{"formula": "cyclo[CCHCHCHCHCH] adsorbed on Co(0001)", "xc": "rev-vdW-DF2", "minimum adsorbate–surface C–Co distance [Å]": 1.91, "d_max(C-C) within the adsorbate [Å]": 1.46}
{"formula": "CH3C(N)NCH(CH)CH2 adsorbed on Al/Co-terminated CoAl(110)", "xc": "rev-vdW-DF2", "minimum adsorbate–surface C–Co distance [Å]": 1.96, "minimum adsorbate–surface C–Al distance [Å]": 2.05, "minimum adsorbate–surface N–Al distance [Å]": 1.89, "minimum adsorbate–surface N–Co distance [Å]": 1.89, "d_max(C-C) within the adsorbate [Å]": 1.60, "longest C–N bond in the adsorbed species [Å]": 1.50}
{"formula": "ring-C6 adsorbed on Si-terminated CoSi2(111)", "case": "ring-C6: a ring of bare carbon atoms", "xc": "rev-vdW-DF2", "minimum adsorbate–surface C–Co distance [Å]": 2.01, "minimum adsorbate–surface C–Si distance [Å]": 1.83, "d_max(C-C) within the adsorbate [Å]": 1.44}
{"formula": "Co/Si-terminated CoSi(100) with adsorbed CHNC(CH₃)NC", "xc": "rev-vdW-DF2", "minimum adsorbate–surface C–Co distance [Å]": 1.75, "minimum adsorbate–surface N–Co distance [Å]": 1.88, "minimum adsorbate–surface C–Si distance [Å]": 1.90, "longest C–N bond in the adsorbed species [Å]": 1.39, "intramolecular C–C bond length of the adsorbed species [Å]": 1.49}